First-principles data

HSE06 gives LuCu₆O₈ in I4/mmm, tetragonal a DOS near EF (about ±0.4 eV) of 0.329 states/eV per atom.
r2SCAN+SOC predicts that the (101) Nb₅In surface in P4/mmm, tetragonal (9.6-Å-thick slab) has a surface energy of 2.22 J/m^2.